First-principles data

Task: estimate the r²SCAN+rVV10 result for a homoepitaxial Cu adatom on Cu(110) under 1.5% biaxial tensile strain (remark: not checked against measurements).
Answer: lowest hopping diffusion barrier 0.294 eV, surface migration energy by the hopping mechanism, second easiest direction 1.327 eV and activation energy for adatom exchange with a surface atom 0.400 eV

Q: What does r²SCAN+rVV10 give for a single Ru adatom on Ru(0001), with a full layer of H in fcc hollows (remark: this method missed its lab check on barriers; the adatom is metastable, as it's lower once it enters or rearranges the surface; it has partly or wholly broken a bond of the surface; functionals disagree on its spin)?
A: The lowest hopping diffusion barrier is 0.358 eV.

Task: estimate the PBEsol result for Cu/W(2 ML)/Ta(110) (single adatom, pseudomorphic film) (remark: not checked against measurements; the added element's arrangement is assumed).
Answer: lowest hopping diffusion barrier 0.371 eV

Q: What does PBEsol give for a single Mn adatom on Si(100)-(2×1), with one Cl on each dimer atom (remark: the same calculation in r2SCAN+rVV10 missed its lab check on barriers; the adatom is metastable, as it's lower once it enters or rearranges the surface; it may sink or react before it hops)?
A: The lowest hopping diffusion barrier is 0.024 eV.

Q: What does PBEsol give for a single W adatom on W(110) with Ga in a quarter of its top layer (remark: not checked against measurements; the added element's arrangement is assumed)?
A: The lowest hopping diffusion barrier is 1.641 eV and the activation energy for adatom exchange with a surface atom is 1.630 eV.

Task: estimate the RPBE result for a single Cu adatom on one layer of pseudomorphic Ru on Rh(111) (remark: not checked against measurements; the added element's arrangement is assumed).
Answer: lowest hopping diffusion barrier 0.099 eV

Task: estimate the PBEsol result for a lone Ru adatom on the Zr-alloyed Mo(110) surface, with Zr in 25% of top-layer sites (remark: not checked against measurements; the added element's arrangement is assumed).
Answer: lowest hopping diffusion barrier 1.512 eV

Q: What does r²SCAN+rVV10 give for a single Cr adatom on bare TiN(111), ending in Ti (remark: this method missed its lab check on barriers; the program warned about an electronic state; the slab's magnetism may be an artefact)?
A: The lowest hopping diffusion barrier is 0.102 eV.

Task: estimate the RPBE result for a single Co adatom on Co(0001) with 25% of the surface-layer atoms replaced by Au (remark: not checked against measurements; the added element's arrangement is assumed).
Answer: lowest hopping diffusion barrier 0.688 eV

Q: What does PBEsol give for a single Ir adatom on 4H-SiC(0001), with one H on each top Si atom (remark: the same calculation in r2SCAN+rVV10 missed its lab check on barriers; the adatom is metastable, as it's lower once it enters or rearranges the surface; it may sink or react before it hops; it has partly or wholly broken a bond of the surface)?
A: The lowest hopping diffusion barrier is 0.416 eV.

Task: estimate the RPBE result for a lone Cu adatom on a single pseudomorphic Cu layer supported on Ir(111) (remark: not checked against measurements; the added element's arrangement is assumed).
Answer: lowest hopping diffusion barrier 0.091 eV

Q: What does PBEsol give for a single V adatom supported on a MoS$_2$ monolayer sheet (remark: the same calculation in r2SCAN+rVV10 missed its lab check on barriers)?
A: The lowest hopping diffusion barrier is 0.788 eV.